First-principles data

beta-RbCO2 (010), 22.6-Å-thick slab
functional: r²SCAN+D3(BJ)
surface energy γ: 1.60 J/m2

Sc3In5 (Cmmm, no. 65), neutral scandium on the indium site (Sc_In) (site 3 of 3), 32-site supercell
functional: HSE12s
density of states N(E) averaged over approximately EF ± 0.4 eV: 0.513 states/eV per atom